Simulation summary

tetragonal GaAgS2 | hybrid DFT (HSE06) | lattice constant a: 5.764 Å | density: 4.623 g/cm³ | mean distance to the nearest neighbour: 2.359 Å [measured: a = 5.754, c = 10.3 Å (chalcopyrite), density = 4.58 g/cm³]